DFT results

| Crystal | Symmetry | Case | Theory | Remark | Result |
|---|---|---|---|---|---|
| the reaction C2H2* → CHC* + H* on Al/Cu-terminated θ-CuAl2(101) | - | - | rev-vdW-DF2 | not checked against measurements | reaction energy (each species adsorbed separately) 0.69 eV |
| the reaction cyclo[CH2CH2CH2CH2CH]* → cyclo[CH2CH2CH2CHCH]* + H* on Mo/Si-terminated tetragonal MoSi2(110) | - | - | RPBE//rev-vdW-DF2 | only an estimate, as no saddle converged | activation barrier from the adsorbed reactant 0.65 eV |
| cubic RuSi | Pm-3m, no. 221 | in shear on (123) along [11-1], other stresses relaxed | r²SCAN | - | true shear stress (at 1.4% shear strain) 1.80 GPa; true shear stress (at 3.5% shear strain) 4.66 GPa; true shear stress (at 7% shear strain) 9.40 GPa; true shear stress (at 10.5% shear strain) 13.6 GPa |
| pristine tungsten (110) substrate | - | surface W atom (bonded to 10 W, and to Cl of the adsorbate; level with the adsorbate-free surface's top heavy atom; one of 6 alike) beside reacted PCl3 (split into P (on W) and 3 × Cl (on W)), coverage 0.88 per nm² | r²SCAN+rVV10 | other products may be lower | shortest bond length W-W 2.67 Å; longest bond length W-W 3.18 Å; bond length W-Cl (to the adsorbate) 2.44 Å |